Computed values

compound, symmetry, theory, result, measured
tetragonal Cl4 Cs2 O2 Os1, #139, r²SCAN+rVV10, effective mass of conduction electrons within the a–b plane 10 m₀; electron mass parallel to the c-axis 12 m₀, -
MoPt2-type WPt₂, -, r2SCAN, ε_2 at 0.5 eV excluding the intraband (Drude) term 24; ε_2 at 0.75 eV excluding the intraband (Drude) term 23; ε_2 at 1 eV excluding the intraband (Drude) term 28; ε_2 at 1.25 eV excluding the intraband (Drude) term 34; ε_2 at 1.5 eV excluding the intraband (Drude) term 29; ε_2 at 2 eV excluding the intraband (Drude) term 25, -
orthorhombic potassium tetrafluorocuprate(II), #64, r²SCAN shifted to the HSE06 gap, "n (E ∥ a, λ = 589 nm) 1.44; refractive index n_b at 589 nm 1.55; refractive index n_c at 589 nm 1.55", -
SrIrB, Cmce, r2SCAN, unscreened Drude plasma frequency ħω_p 2.55 eV; lowest of the three principal unscreened plasma energies 1.32 eV; lowest plasmon energy 10.91 eV; total solar absorptance of an opaque surface 52 %; T_vis of a 10 nm film 37 %; width of the hyperbolic region 0.00 eV, -
BiInSn2Te4, I-4m2, r²SCAN+rVV10, volume-normalised absorption cross-section of a small spherical particle in water over 400–700 nm 10 μm²/μm³; volume-normalised absorption cross-section of a small spherical particle in water over 700–1350 nm 3.0 μm²/μm³, -
hexagonal Au3 Rh2 Zr3, #189, r2SCAN, ΔE_f -0.74 eV atom⁻¹, -
trigonal Br9 K3 Mn2 Sn1, #164, r²SCAN+U+rVV10, ΔE_f -1.41 eV atom⁻¹, -
hexagonal zinc oxide, #186, HSE06, calculated E_g 2.47 eV, "ZnO (wurtzite, P63mc): band gap = 3.4 eV (300 K)"
tetragonal Hf3 Pt12 Zr1, #123, r2SCAN, unscreened Drude plasma frequency ħω_p 2.19 eV; lowest of the three principal unscreened plasma energies 2.01 eV; lowest plasmon energy 13.36 eV; onset of interband transitions 0.76 eV; total solar absorptance of an opaque surface 44 %; T_vis of a 10 nm film 15 %, -
tetragonal Al4 Ge2 Ru1 Sc2, #139, r2SCAN, mean Bader basin volume V_Bader of Sc 12.2 Å^3; mean Bader basin volume V_Bader of Ru 37.8 Å^3; mean Bader basin volume V_Bader of Al 8.6 Å^3; mean Bader basin volume V_Bader of Ge 31.3 Å^3, -
hexagonal Ge1 Mn1 Rh1, #194, r2SCAN, Mn local moment 3.91 μ_B; Rh local moment 0.16 μ_B; Ge local moment -0.07 μ_B, -
MgCu2Al, P63/mmc, r2SCAN, ΔE_f -0.19 eV atom⁻¹, -
SrAgAl2, Cmcm, r2SCAN, shortest Ag–Al bond length 2.62 Å; shortest Sr–Ag bond length 3.23 Å, -
monoclinic As1 La3 O3, #12, r2SCAN, "bandgap (r2SCAN, SOC not included) 1.31 eV", -
orthorhombic Ca1 Ga2 La1, #38, r2SCAN, volume-normalised absorption cross-section of a small spherical particle in water over 400–700 nm 20 μm²/μm³; volume-normalised absorption cross-section of a small spherical particle in water over 700–1350 nm 6.1 μm²/μm³, -
Na2PbMnBr6, R3, r²SCAN+U+rVV10, effective mass of conduction electrons within the a–b plane 2.5 m₀; electron mass parallel to the c-axis 1.7 m₀, -